Calculated properties

1. AgLiCl4 in C2/c: r2SCAN+rVV10 electron mass within layers 1.6 m_e, electron density of states mass 1.9 m_e, effective density of conduction states at 300 K 6.4e+19 per cm³, distance to the next conduction band 0.32 eV, hole mass 1.9 m_e, hole mass within layers 1.5 m_e
2. Pt6Ca2GeAs in Pmmn: DFT (r2SCAN) states at Fermi level with spin-orbit coupling 0.44 per eV per atom
3. ZnLa6N2 in I4/mmm: r2SCAN+rVV10 colour CIELAB (L*) 82, colour CIELAB (a*) 1, colour CIELAB (b*) 10, colour CIELAB (C*) 10
4. AlGaZn2Zr2 in P-6m2: DFT (r2SCAN) shear modulus 86.0 GPa, Young's modulus 208 GPa, Poisson ratio 0.21, density 6.58 g/cm³, hydrostatic bulk modulus 118 GPa, universal anisotropy index 0.30
5. Tl3Tb2BiSe6 in C2/m: r2SCAN+rVV10 nearest neighbours (Tb–Se) 2.88 Å, nearest neighbours (Bi–Se) 2.94 Å, nearest neighbours (Tl–Se) 3.24 Å
6. Ca4GeS5 in I4: DFT (r2SCAN) electron effective mass 0.47 m_e
7. C13H13BrCuN2O2 in P-1: r2SCAN+rVV10 magnetic moment 0.0 μB/atom
8. K3LiU2S6 in C2/m: r2SCAN+rVV10 electrons per atom (filled shells, K 3p) 6.0, band centre from the Fermi level (filled shells, K 3p) -14.48 eV, electrons per atom (filled shells, U 6d) 2.4, electrons per atom (filled shells, U 5f) 2.9, band centre from the Fermi level (filled shells, U 5f) -1.21 eV, electrons per atom (filled shells, S 3p) 4.7